Task: estimate the HSE06 result for C-terminated 3C-SiC(111) with 1/3 ML each of F, NC and P under +3% strain.
Answer: ionization potential (IP) 9.50 eV and Eea 7.46 eV

Q: What does r2SCAN+rVV10 give for the (100) surface plane of Cs3LuAs2 (Pccm)?
A: The surface energy γ is 0.22 J/m².

Q: What does r2SCAN give for ZnGe4AsF (Pmma)?
A: The calculated energy band gap is 0.00 eV.

Task: estimate the PBEsol result for Al2O3: α-Al2O3 with 1 N added and 3 O removed, in charge state +1, structure c967f7.
Answer: relative energy (starting structure = 0) -0.21 eV

Task: estimate the PBEsol result for In2PAs on AlGaSb2 at −1% strain, cation first.
Answer: abs(ε_barrier) 1.52 %

Task: estimate the PBE result for Y2Hf4Mo9Re3 (P-3m1).
Answer: formation energy -0.14 eV atom⁻¹

Q: What does r2SCAN+rVV10 give for the (11-20) surface plane of ordered Cd0.5Zn0.5Se0.5S0.5 (R3m)?
A: The ionization energy is 6.10 eV.

Task: estimate the r2SCAN+rVV10 result for RbPbBr3 (Cmcm).
Answer: formation energy -1.45 eV atom⁻¹

Task: estimate the r2SCAN result for Ac2O3 (P-3m1).
Answer: compression modulus 108 GPa

Task: estimate the r2SCAN result for KB4O6Br (P3).
Answer: calculated energy band gap 4.75 eV

Task: estimate the r2SCAN result for ZrNi2Al5 (I4/mmm).
Answer: average volume per atom 14.5 Å3/atom

Q: What does HSE06+D3 give for BeSiAsI (P-3m1)?
A: The calculated direct band gap is 1.75 eV, the ρ is 4.33 g cm⁻³ and the energy relative to competing phases is 330 meV per atom.